{"compound": "wurtzite aluminum nitride", "system": "interstitial zinc (Znᵢ), lowest-energy state along the hop path", "method": "PBEsol", "remark": "a rival form or path lies close; not checked against measurements", "lowest principal value of the elastic dipole (positive if it expands the crystal) (charge +2, Fermi level at the valence band top) [eV]": 7.4, "middle principal value of the elastic dipole (positive if it expands the crystal) (charge +2, Fermi level at the valence band top) [eV]": 9.8, "highest principal value of the elastic dipole (positive if it expands the crystal) (charge +2, Fermi level at the valence band top) [eV]": 26.2}
{"compound": "4H-silicon carbide", "space_group": "#186", "system": "interstitial platinum (Ptᵢ), lowest-energy state along the hop path", "method": "PBEsol", "remark": "a rival form or path lies close; not checked against measurements", "lowest principal value of the elastic dipole (positive if it expands the crystal) (charge +2, Fermi level at the valence band top) [eV]": 22.0, "middle principal value of the elastic dipole (positive if it expands the crystal) (charge +2, Fermi level at the valence band top) [eV]": 29.2, "highest principal value of the elastic dipole (positive if it expands the crystal) (charge +2, Fermi level at the valence band top) [eV]": 45.3}
{"compound": "zinc-blende gallium arsenide", "space_group": "#216", "system": "boron–oxygen defect pair (B_Ga–O_As), charge-state-specific ground-state geometry", "method": "HSE06", "lowest principal value of the elastic dipole (positive if it expands the crystal) (charge -1, Fermi level at the valence band top) [eV]": -22.7, "middle principal value of the elastic dipole (positive if it expands the crystal) (charge -1, Fermi level at the valence band top) [eV]": -11.3, "highest principal value of the elastic dipole (positive if it expands the crystal) (charge -1, Fermi level at the valence band top) [eV]": -1.5}
{"compound": "zincite (zinc oxide)", "system": "sodium–vacancy defect pair (Na_Zn–V_O), charge-state-specific ground-state geometry", "method": "HSE06", "remark": "not checked against measurements", "lowest principal value of the elastic dipole (positive if it expands the crystal) (charge -1, Fermi level at the valence band top) [eV]": -3.8, "middle principal value of the elastic dipole (positive if it expands the crystal) (charge -1, Fermi level at the valence band top) [eV]": -3.5, "highest principal value of the elastic dipole (positive if it expands the crystal) (charge -1, Fermi level at the valence band top) [eV]": -0.5}
{"compound": "low quartz (silica)", "system": "vacancy–hydrogen defect pair (V_O–Hᵢ), charge-state-specific ground-state geometry", "method": "DD-r2SCAN", "remark": "not checked against measurements", "lowest principal value of the elastic dipole (positive if it expands the crystal) (charge +1, Fermi level at the valence band top) [eV]": -5.2, "middle principal value of the elastic dipole (positive if it expands the crystal) (charge +1, Fermi level at the valence band top) [eV]": -1.9, "highest principal value of the elastic dipole (positive if it expands the crystal) (charge +1, Fermi level at the valence band top) [eV]": 2.5}
{"compound": "bixbyite indium oxide", "space_group": "#206", "system": "interstitial fluorine (Fᵢ), charge-state-specific ground-state geometry", "method": "DD-r2SCAN", "remark": "the same atoms are lower as another defect; the supercell may bias an open shell's anisotropy; not checked against measurements", "lowest principal value of the elastic dipole (positive if it expands the crystal) (charge +1, Fermi level at the valence band top) [eV]": 5.6, "middle principal value of the elastic dipole (positive if it expands the crystal) (charge +1, Fermi level at the valence band top) [eV]": 11.5, "highest principal value of the elastic dipole (positive if it expands the crystal) (charge +1, Fermi level at the valence band top) [eV]": 15.9}
{"compound": "α-Ti", "space_group": "P63/mmc", "system": "Zn on Ti's site next to a vacancy of Ti, in the lowest form on its migration path", "method": "PBEsol", "remark": "a rival form or path lies close; this method missed its lab check", "lowest principal value of the elastic dipole (positive if it expands the crystal) [eV]": -9.2, "middle principal value of the elastic dipole (positive if it expands the crystal) [eV]": -7.6, "highest principal value of the elastic dipole (positive if it expands the crystal) [eV]": -6.0}
{"compound": "HZO", "space_group": "#7", "system": "antimony-on-hafnium substitution (Sb_Hf), ordered alloy, ground-state structure in each charge state", "method": "DD-r2SCAN", "remark": "not checked against measurements", "lowest principal value of the elastic dipole (positive if it expands the crystal) (charge -1, Fermi level at the valence band top) [eV]": 11.9, "middle principal value of the elastic dipole (positive if it expands the crystal) (charge -1, Fermi level at the valence band top) [eV]": 12.5, "highest principal value of the elastic dipole (positive if it expands the crystal) (charge -1, Fermi level at the valence band top) [eV]": 16.7}